According to r2SCAN's bands fitted to HSE06's (with spin-orbit coupling), ordered Bi2Te1.5Se1.5 (R3m) (temperature: 600, bands: hse06, carriers: holes, doping: 19) has a band gap of the bands used, in HSE06 with spin-orbit coupling of 0.17 eV.

According to DFT (r2SCAN), YScSe2 (R3m) has a ratio of the second-greatest to the greatest of the three principal plasma energies of 1, a share of sunlight that a flat surface absorbs of 49 %, a transmittance of daylight through a film 10 nm thick of 68 %, a plasmonic quality −ε1/ε2 at 633 nm of 0.73, a reflectance at 633 nm of 51 % and a contrast of the reflectance between polarisations at 633 nm of 18 points.